Computed values

clean TiN(100) surface, surface Ti atom (bonded to 5 N, and to Cl of the adsorbate; level with the adsorbate-free surface's top heavy atom) beside the adsorbed product of the step SiMe3Cl → SiMe3* + Cl*, surface concentration Γ = 0.86 nm⁻² by r2SCAN on r2SCAN+rVV10 geometries (remark: the product may have lower forms) → net Bader charge of the titanium atom in the ground state 1.91 e, final-state partial charge on Ti from Bader analysis, including the charge of the core hole 1.53 e